First-principles data

Crystal, System, Theory, Electron work function [eV]
Li (lithium metal), "thin (0001)-oriented layer, thickness ≈ 15 Å, Ag substituted for the outermost Li", TASK, 3.27